First-principles data

When V2H (space group C222) is calculated with PET-OMAD-S (machine-learned potential), the frequency of the lowest Γ-point optical mode (negative values denote imaginary frequencies) is 102.8 cm-1. We ran LAK on BeHSbSr (space group P3m1) and found that its conduction-band effective mass is 0.48 m_0. When Pb2HgSn3Se6 (space group C2/m) (-3% uniaxial strain along [010], other dimensions held) is calculated with PBEsol (remark: without LO-TO splitting), the highest optical phonon frequency at Γ is 153 cm-1. When CoFe3Pd2 (space group P4/mmm) is calculated with PBEsol, the frequency of the lowest Γ-point optical mode (negative values denote imaginary frequencies) is 88.10 cm-1. When D022 MoNi3 is calculated with LDA+SOC, the electronic density of states near the Fermi level (within about 0.2 eV) is 0.759 states/eV per atom. We ran HSEsol on Cu2In3La (space group P6/mmm) and found that its incompressibility is 82 GPa. We ran r2SCAN on AgCuSc2Se4 (space group Cm) and found that its hole effective mass (harmonic mean over directions) is 0.394 m_0, its highest Gamma-point phonon wavenumber of the calculated cell is 275.8 cm-1 and its mixing energy relative to ScCuSe2 and ScAgSe2 in the C2/m structure is 27.81 meV atom⁻¹. When BrCa4ClH6 (space group C2/m) (+1.5% biaxial strain in the (010) plane) is calculated with r2SCAN, the mean atomic volume is 14.8 Å3/atom. We ran r2SCAN on Ti2Pt2AlSb (space group I-42d) (remark: doubtful) and found that its conduction-band effective mass is 0.62 m_0. When Ba2SiS4 (barium thiosilicate) (space group P2_1/m) is calculated with PBEsol, the formation enthalpy is -1.70 eV per atom. When InGaAsBi (space group P-4m2) is calculated with PBEsol, the electronic density of states near the Fermi level (within about 0.2 eV) is 0.092 states/eV per atom, the Hill-averaged shear modulus G_H is 20.33 GPa, the aggregate Young's modulus Y (VRH) is 53.38 GPa, the elastic stiffness c11 is 76.70 GPa, the elastic stiffness c12 is 28.52 GPa and the elastic stiffness c13 is 37.07 GPa. We ran AM05 on Ta5V (space group P2/m) and found that its electronic density of states near the Fermi level (within about 0.4 eV) is 1.396 states/eV per atom. When Ga2InP2Sb (space group Imm2) (-0.75% uniaxial strain along [010]) is calculated with HSE06, the calculated smallest direct gap is 0.847 eV, the strain energy is 0.470 meV atom⁻¹ and the axial stress under uniaxial loading (tensile positive) is -0.816 GPa. We ran PET-MAD-S 1.6 (machine-learned potential) on TaPt5 (space group Cmmm) (at 4 GPa) (remark: without LO-TO splitting) and found that its highest optical phonon frequency at Γ is 181 cm-1. We ran HSE06 on HfWTi2Si4 (space group Pm) (on the lattice of HfZrTi2Si4) and found that its calculated electronic band gap is 0.00 eV. When SbSc4Te4 (space group C2/m) is calculated with vdW-DF-cx, the electronic density of states near the Fermi level (within about 0.2 eV) is 0.356 states/eV per atom. When Al3CuNb2 (space group R-3m) is calculated with r2SCAN+D3(BJ)-ATM, the mean atomic volume is 14.9 Å3/atom. When Ag4CaP2 (space group Cmmm) (+1.6% biaxial strain in the (001) plane) is calculated with HSE06 (remark: without LO-TO splitting), the highest optical phonon frequency at Γ is 400 cm-1. When Al3Ga2In2N7 (space group R3m) is calculated with PET-OMat-S (machine-learned potential) (remark: without LO-TO splitting), the highest optical phonon frequency at Γ is 789 cm-1. When GeNiPtSi (space group Pmm2) is calculated with SevenNet-0 (machine-learned potential), the Hill-averaged shear modulus G_H is 36.07 GPa, the aggregate Young's modulus Y (VRH) is 101.9 GPa, the VRH Poisson's ratio is 0.412, the aggregate compressional wave velocity V_P is 4.786 km/s, the shear sound speed (polycrystalline) is 1.848 km/s and the θ_D from the mean sound velocity is 259.3 K. We ran r2SCAN on AsBrSe (space group P2_1/m) and found that its calculated smallest direct gap is 1.288 eV. When hexagonal perovskite barium nickelate (+1% biaxial strain in the (0001) plane) is calculated with rev-vdW-DF2, the strain energy is 1.696 meV atom⁻¹ and the average in-plane normal stress (+ tensile, − compressive) is 2.064 GPa. When As3Ga5InP3 (space group P3m1) is calculated with HSE12, the calculated smallest direct gap is 1.357 eV. When Ag2GeMgS4 (space group I-42m) is calculated with r2SCAN+D3(BJ), the formation enthalpy is -0.68 eV per atom. We ran PET-OMAD-S (machine-learned potential) on K2Te5 (space group C2/m) and found that its Hill-averaged shear modulus G_H is 8.88 GPa, its aggregate Young's modulus Y (VRH) is 23.13 GPa, its VRH Poisson's ratio is 0.302, its aggregate compressional wave velocity V_P is 2.564 km/s, its shear sound speed (polycrystalline) is 1.366 km/s and its θ_D from the mean sound velocity is 138.0 K. When AlNiRuTi (space group F-43m) is calculated with WC, the electronic density of states near the Fermi level (within about 0.2 eV) is 0.734 states/eV per atom and the average electron speed at the Fermi level is 3.286 10⁵ m/s. When BiCa2MgSb (space group Cmc2_1) is calculated with r2SCAN, the mean atomic volume is 30.6 Å3/atom. We ran r2SCAN on C2Sc2Y (space group P-3m1) and found that its ρ is 3.682 g/cm3, its average nearest-neighbor distance ⟨d_NN⟩ is 2.306 angstrom, its average bond length from Y to its 3 closest atoms is 2.581 angstrom and its average bond length from Sc to its 3 closest atoms is 2.237 angstrom. We ran r2SCAN on Ba2FInO3 (space group P4/nmm) (-1% biaxial strain in the (001) plane) and found that its a-axis lattice constant is 4.136 angstrom, its lattice constant c is 14.06 angstrom, its ρ is 6.303 g/cm3, its average nearest-neighbor distance ⟨d_NN⟩ is 2.342 angstrom, its shortest F–neighbor distance in the first coordination shell is 2.711 angstrom and its longest F bond length in the first coordination shell is 3.137 angstrom. We ran HSE06 on MnMoTa8 (space group P-1) and found that its electronic density of states near the Fermi level (within about 0.4 eV) is 0.682 states/eV per atom, its Hill-averaged shear modulus G_H is 81.98 GPa, its aggregate Young's modulus Y (VRH) is 218.2 GPa, its highest Gamma-point phonon wavenumber of the calculated cell is 270.4 cm-1, its VRH Poisson's ratio is 0.331 and its aggregate compressional wave velocity V_P is 4.576 km/s. We ran evGW0@r2SCAN on Ba2ClInO3 (space group P4/nmm) and found that its calculated smallest direct gap is 4.384 eV. When CdPb2S2Se (space group Cm) is calculated with mBEEF, the mean atomic volume is 28.5 Å3/atom.